First-principles data

Crystal & Symmetry & Case & Method & Remark & Result \\
\hline
Nb10Mo & C2/m & - & GGA-PBEsol & - & electronic density of states near the Fermi level (within about 0.4 eV) 1.276 states/eV per atom \\
VNi5As & P4/mmm & - & SevenNet-0 (machine-learned potential) & - & modulus of rigidity (Hill average) 55.65 GPa; modulus of elasticity (Hill average) 152.4 GPa; elastic modulus C$_{11}$ 227.7 GPa; elastic modulus C$_{12}$ 171.4 GPa; elastic modulus C$_{13}$ 174.1 GPa; elastic modulus C$_{33}$ 254.1 GPa \\
intermetallic VRu$_{8}$ & I4/mmm, tetragonal & - & GFN1-xTB (tight binding) & - & modulus of rigidity (Hill average) 157.8 GPa; modulus of elasticity (Hill average) 382.4 GPa; elastic modulus C$_{11}$ 454.1 GPa; elastic modulus C$_{12}$ 51.31 GPa; elastic modulus C$_{13}$ 151.8 GPa; elastic modulus C$_{33}$ 369.8 GPa \\
SrGeF6 & R-3 & - & GGA-PBEsol & doubtful & hole conductivity effective mass (directional harmonic mean) 6.446 m_0 \\
AgTlSiSe4 & I-4 & - & PET-OMAD-S (machine-learned potential) & without LO-TO splitting & top zone-centre optical mode 403 cm^-1 \\
Sc2TiLaO6 & R3 & - & r²SCAN & - & enthalpy of formation -3.6 eV atom⁻¹ \\
BaCaV2O7 & C2 & - & GGA-PBEsol & - & minimum optical phonon frequency ω$_{min}$ at the Γ point (imaginary modes negative) 40.86 cm^-1; average electronic part of the relative permittivity 3.634; zero-frequency electronic refractive index (directional average) 1.906 \\
intermetallic NiCu$_{4}$ & P4$_{2}$/m, tetragonal & - & EAM (force field) & - & modulus of rigidity (Hill average) 58.11 GPa; modulus of elasticity (Hill average) 152.4 GPa; elastic modulus C$_{11}$ 197.5 GPa; elastic modulus C$_{12}$ 93.87 GPa; elastic modulus C$_{13}$ 113.1 GPa; elastic modulus C$_{33}$ 174.6 GPa \\
LaBrClI & P-1, triclinic & - & DD-PBE0 & - & calculated VBM–CBM gap 4.5 eV \\
C6H4BBrO2 & C2/c & -0.75% biaxial strain in the (001) plane & HSE06+D3 & - & electron band mass 1.50 m_0 \\
Ta$_{8}$NiC$_{4}$S$_{8}$ & R-3m, rhombohedral & +0.5% biaxial strain in the (0001) plane & GGA-PBEsol & - & net spin moment 0.0 μB per atom \\
AlPSe & P21/m & - & rev-vdW-DF2 & - & hole conductivity effective mass (directional harmonic mean) 0.759 m_0; modulus of rigidity (Hill average) 11.33 GPa; modulus of elasticity (Hill average) 29.03 GPa; Poisson's ratio ν$_{H}$ in the Hill approximation 0.281 \\
Hf3Te2Se & R32 & - & GGA-PBEsol & - & density 11.26 g/cm³; nearest-neighbor distance averaged over all atoms 2.795 Å; lattice parameter along the a axis 6.271 Å; lattice parameter c 11.30 Å; average Hf-site bond length (6 nearest neighbors) 2.816 Å \\
HfGeO4 & P-4m2 & - & GGA-PBEsol & - & enthalpy of formation -2.5 eV atom⁻¹ \\
LuBiC3N6 & R3 & - & HSE & - & lattice parameter along the a axis 6.476 Å; lattice parameter c 14.94 Å; density 4.626 g/cm³; nearest-neighbor distance averaged over all atoms 1.410 Å; shortest N–neighbor distance in the first coordination shell 1.204 Å; maximum distance from N to its first-shell neighbors 1.240 Å \\
RuCoNi$_{2}$Si$_{8}$ (ruthenium cobalt nickel silicide) & R-3m, rhombohedral & at 12 GPa & HISS & - & volume 12 Å3/atom \\
W$_{5}$MoN$_{6}$ (tungsten molybdenum nitride) & P3m1, trigonal & -1% biaxial strain in the (0001) plane & BEEF-vdW & - & electronic density of states near the Fermi level (within about 0.4 eV) 0.684 states/eV per atom; energy relative to the unstrained structure 3.431 meV/atom; average of the two in-plane principal stresses (tension taken as positive) -4.501 GPa \\
Rb$_{2}$PdH$_{6}$ (rubidium palladium hydride) & Fm-3m, cubic & -0.5% biaxial strain in the (001) plane & GGA-PBEsol & - & calculated VBM–CBM gap 3.4 eV \\
CrSn$_{2}$O$_{6}$ (chromium tin oxide) & P4$_{2}$/mnm, tetragonal & -2.4% uniaxial strain along [110], other dimensions held & r²SCAN & - & maximum site-projected spin moment 2.073 μB; median optical transition energy E$_{med}$ 5.119 eV; energy relative to the unstrained structure 10.29 meV/atom; longitudinal stress in uniaxial tension (+) or compression (−) -11.97 GPa \\
C$_{10}$H$_{6}$S$_{2}$ & P-1, triclinic & on the lattice of C10H6Se2 & r²SCAN+D3(BJ)-ATM & - & calculated min. direct gap 2.685 eV \\
YScTi$_{2}$V$_{2}$Ir$_{4}$ & C222, orthorhombic & - & MVS & - & electronic density of states near the Fermi level (within about 0.2 eV) 0.712 states/eV per atom \\
GaBN2 & P-6m2 & - & BEEF-vdW & doubtful: it relaxed to a cell whose proportions differ from the given one's by over 8% & hole conductivity effective mass (directional harmonic mean) 0.532 m_0; modulus of rigidity (Hill average) 15.23 GPa; modulus of elasticity (Hill average) 42.75 GPa; elastic modulus C$_{11}$ 325.0 GPa; elastic modulus C$_{12}$ 282.4 GPa \\
intermetallic La$_{2}$Rh$_{4}$FeBi$_{3}$ & P-4m2, tetragonal & - & MACE-MPA-0 (machine-learned potential) & not the ground state & elastic modulus C$_{44}$ 23.72 GPa; Poisson's ratio ν$_{H}$ in the Hill approximation 0.405; longitudinal sound speed in the polycrystalline material 3.475 km/s; polycrystalline shear wave velocity 1.389 km/s; Debye temperature Θ$_{D}$ from the average sound velocity 166.3 K \\
intermetallic CrFe$_{4}$Rh & F-43m, cubic & +2.25% biaxial strain in the (001) plane & PBEsol+DMFT & - & largest local d moment surviving at long times in the paramagnet 1.938 μB; maximum instantaneous local moment of a d shell 2.885 μB; quasiparticle mass enhancement 1/Z 3.165 \\